Simulation summary

Q: What does DFT (PBEsol) give for Al1 Fe1 Mn2 Nb2 (space group Cmcm)?
A: The excess enthalpy over a mechanical mixture of P63/mmc Nb2Mn3Al and P63/mmc Nb2Fe3Al is -4.650 meV atom⁻¹, the ν_VRH is 0.297, the isotropic aggregate V_P is 6.708 km s⁻¹, the S-wave velocity of the polycrystalline material is 3.606 km s⁻¹ and the Debye temperature from elastic constants is 505.5 K.